r2SCAN predicts that cubic Y3ScO6 in Ia-3, no. 206 has a static εr of 14.5.
B3LYP predicts that triclinic Pb7MgZr8O24 in P1, no. 1 has a static εr of 60.7.
r²SCAN0 gives monoclinic Sr23BeHf4O32 in Cm, no. 8 a static εr of 11.7.
r2SCAN gives cubic CuBC4N4 in P-43m, no. 215 a static εr of 3.3.
r2SCAN gives Ba2Sb2O7 in Imma a static εr of 15.4.
r2SCAN gives cubic spinel ZnGa2O4 a static εr of 10.5. In experiments on it, the static permittivity is 9.8 (spinel, ceramic).
HSE06 gives HfGeO4 in I41/amd a static εr of 13.1.
r²SCAN+rVV10 predicts that Zn3Te2Se in Cc has a static εr of 10.1.